Calculations on a CuInP2S6-type monolayer of CuGaP2Se6 in its polar form (the polar form is taken with its dipole pointing up, in an applied vertical field D/ε0, positive upward, atoms held fixed) with r2SCAN+rVV10 (remark: not checked against measurements) yield an α⊥/(ε_0A) (electronic polarizability normalized by area A, slope of potential step vs. field) of 5.43 Å.